Calculated properties

Compound  System  Theory  Remark  Average bond length for the stretching mode [Å]
Si(100)-(2×1):H with one H bonded to each Si of every dimer  band of the symmetric C-H stretch of CH2 bonded to two C (mixed with the symmetric C-H stretch of CH2 bonded to C and Si; one mode per cell) at the reacting site after the step Si-H* + Si(nPr)(OMe)3 → Si-Si(nPr)(OMe)2* + MeOH, 1.2 nm² cell  PBEsol  the product may have lower forms  1.110
a-SiO2 terminated by OH at an areal density of 4.1 nm⁻²  band of the C-H stretch of CH bonded to two C and Hf (5 modes per cell) at the reacting site after the step O-H* + O-Hf(C5H5)(NMe2)2* → (O)2Hf(C5H5)(NMe2)* + HNMe2 (earlier: HfCp(NMe2)3 binds at O-H and loses NMe2 as HNMe2), 1.5 nm² cell  rev-vdW-DF2  one small patch, and a learned potential made the glass; the product may have lower forms  1.090